compound  system  theory  (Z*_11 + Z*_22)/2 of Zn, mean, with axis 3 along c [e]  average Born effective charge of Zn along the c axis [e]  (Z*_11 + Z*_22)/2 of Mg, mean, with axis 3 along c [e]  average Born effective charge of Mg along the c axis [e]  (Z*_11 + Z*_22)/2 of S, mean, with axis 3 along c [e]  average Born effective charge of S along the c axis [e]
wurtzite Zn0.67Mg0.33O with S on 8.33% of the anion sites  stress-free, one quasi-random Zn32Mg16O44S4 cell  r2SCAN+rVV10  2.00  2.07  1.93  2.02  -1.45  -1.71